{"compound": "monoclinic Na2Li2HfO4", "space_group": "C2/m, no. 12", "method": "DFT-r2SCAN", "remark": "doubtful", "hole mass (harmonic mean over directions) [m_e]": 1.412}